Simulation summary

BEEF-vdW on rescaled rev-vdW-DF2 geometries predicts that a layer of atomic O on the Al-terminated γ-TiAl(110) surface (indices of the four-atom cell, 10.2 O atoms/nm²) (remark: the same calculation in rev-vdW-DF2 missed its lab check on pure metals) has an E_ads per O atom vs. gas-phase H2O − H2, negative when exothermic of -1.95 eV.